Task: estimate the PBEsol+U result for trigonal Zn2SeTe [P3m1].
Answer: hole eff. mass (directional harmonic avg.) 0.217 m_e, G_VRH 24.88 GPa, isotropic Young's modulus in the Voigt–Reuss–Hill (VRH) scheme 64.92 GPa, elastic modulus C11 90.31 GPa and elastic modulus C12 41.06 GPa

Q: What does DFT-PBEsol give for orthorhombic CuTaS3 [Pnma] (+2% (001) biaxial strain)?
A: The hole eff. mass (directional harmonic avg.) is 1.282 m_e and the ΔE vs. the undeformed cell is 5.304 meV per atom.

Task: estimate the DFT-PBEsol result for Sr2BN2Br [R-3m] (-1% biaxial strain in the (0001) plane) (remark: doubtful).
Answer: hole eff. mass (directional harmonic avg.) 3.136 m_e

Q: What does DFT-r2SCAN give for trigonal Hf2GeO6 [P-3m1]?
A: The hole eff. mass (directional harmonic avg.) is 0.998 m_e.

Task: estimate the DFT-r2SCAN result for trigonal BiGe2GaSe5 [P3m1] (remark: doubtful: the gap is so narrow that the bands may be inverted).
Answer: hole eff. mass (directional harmonic avg.) 0.356 m_e

Q: What does vdW-DF-C09 give for monoclinic ZrPtS4 [P2/m]?
A: The hole eff. mass (directional harmonic avg.) is 0.503 m_e.

Task: estimate the DFT-r2SCAN result for LuScB2S6 [R-3].
Answer: hole eff. mass (directional harmonic avg.) 0.619 m_e

Q: What does DFT-PBE give for monoclinic In4Ga2P3As3 [Cm] (remark: doubtful: the gap is so narrow that the bands may be inverted)?
A: The hole eff. mass (directional harmonic avg.) is 0.060 m_e.

Task: estimate the DFT-r2SCAN result for monoclinic Pb8SSe5Te2 [Pm] (remark: doubtful).
Answer: hole eff. mass (directional harmonic avg.) 0.184 m_e

Task: estimate the DFT-r2SCAN result for trigonal AuAlS2 [P-3m1] (remark: doubtful).
Answer: hole eff. mass (directional harmonic avg.) 0.630 m_e

Task: estimate the DFT-PBEsol result for cubic Li2TaNbO6 [Fm-3m] (under an applied pressure of 10 GPa) (remark: doubtful).
Answer: hole eff. mass (directional harmonic avg.) 1.574 m_e

Task: estimate the DFT-PBEsol result for a two-dimensional (2D) nanosheet of WMoS4 (+2% in-plane uniaxial strain perpendicular to the shortest lattice vector, other dimensions fixed) (remark: doubtful).
Answer: hole eff. mass (directional harmonic avg.) 2.942 m_e

Q: What does DFT-r2SCAN give for cubic titanium orthosilicate [F-43m] (remark: doubtful)?
A: The hole eff. mass (directional harmonic avg.) is 1.667 m_e.

Q: What does vdW-DF-C09 give for tetragonal hafnium germanate [P-4m2] (using the HfSnO4 cell parameters)?
A: The hole eff. mass (directional harmonic avg.) is 1.642 m_e.

Q: What does DFT-PBEsol give for TeSe2 [P43212] (+2% biaxial strain in the (110) plane, other dimensions held)?
A: The hole eff. mass (directional harmonic avg.) is 0.493 m_e.

Q: What does MS2 give for trigonal GaAlP2 [P3m1] (under an applied pressure of 2 GPa)?
A: The hole eff. mass (directional harmonic avg.) is 0.351 m_e.

Q: What does r2SCAN+D4 give for low-temperature lithium arsenate (+1% (001) biaxial strain) (remark: doubtful)?
A: The hole eff. mass (directional harmonic avg.) is 2.977 m_e.

Task: estimate the DFT-PBEsol result for tetragonal CsRbBr2 [P4/mmm] (remark: doubtful).
Answer: hole eff. mass (directional harmonic avg.) 1.357 m_e

Task: estimate the DFT-PBEsol result for Y3Sc2GaN6 [P3m1] (+0.8% biaxial strain in the (11-20) plane) (remark: doubtful: the gap is so narrow that the bands may be inverted).
Answer: hole eff. mass (directional harmonic avg.) 0.565 m_e

Task: estimate the DFT (LDA) result for trigonal MgCd2ZnO4 [P3m1] (remark: doubtful: the gap is so narrow that the bands may be inverted).
Answer: hole eff. mass (directional harmonic avg.) 0.260 m_e

Q: What does rev-vdW-DF2 give for Ge2SbSe2I3 [Cmcm]?
A: The hole eff. mass (directional harmonic avg.) is 1.487 m_e.

Task: estimate the PBE+D3(BJ) result for trigonal Rb2Li2TeSe3 [P3m1] (under an applied pressure of 0.5 GPa) (remark: doubtful).
Answer: hole eff. mass (directional harmonic avg.) 1.109 m_e

Q: What does PBE+D3(BJ) give for monoclinic CdSn5O6 [Cm]?
A: The hole eff. mass (directional harmonic avg.) is 1.077 m_e.

Task: estimate the DFT-PBEsol result for CdSiCS [P3m1] (-1.5% uniaxial strain along [0001], other dimensions held).
Answer: hole eff. mass (directional harmonic avg.) 0.485 m_e, ΔE vs. the undeformed cell 3.837 meV per atom and σ_uniaxial (tensile > 0) -5.139 GPa